First-principles data

Q: What does HSE06-D3(BJ)//r2SCAN+rVV10 with a ωB97M-V cluster correction give for the etch step (*O)2Si(OH)2 + H2O(g) + H2O(g) → (*O)Si(OH)3 + *OH + H2O(g) (H2O breaking the Si-O back bond, with a second H2O as the proton's relay; once the site has reacted with 1 H2O) on α-quartz SiO2(10-10) with 7.6 vicinal silanols per nm² (1.31 nm² cell) (remark: not checked against measurements; a better way to the gas may need less)?
A: The desorption energy of the gas-phase product is 0.43 eV.